Computed values

With DD-PBE0 on HSE06 geometries, we obtain for Ca on Al's site next to Si on Al's site in wurtzite AlN (P63mc) (charge +1, spin 1/2, about C1 symmetry, nucleus: Al with 4 N at 1.86 to 1.94 Å, 1.94 Å from the atom with the most spin) a ²⁷Al C_Q of 9.23 MHz and a Voronoi spin population of the atom of -0.001 electrons.
With r2SCAN on HSE06 geometries, we obtain for a Pt atom occupying an Al lattice site in α-Al2O3 (#167) (charge +2, spin 1/2, about C1 symmetry, nucleus: Al with 6 O at 1.84 to 1.97 Å, 3.35 Å from the atom with the most spin) a ²⁷Al C_Q of -1.71 MHz and a Voronoi spin population of the atom of -0.003 electrons.